First-principles data

With r2SCAN+rVV10, we obtain for PbTe3 (#229) a volume of 33.2 Å³ per atom.
With r2SCAN meta-GGA, we obtain for Zn7NiCa2 (#115) a volume of 17.8 Å³ per atom.